Calculated properties

Calculations on LiCd₂SbI₂ (I4̄m2) with perturbation theory for the dielectric response (r²SCAN) yield an electronic dielectric constant used for the polaron calculation of 5.85.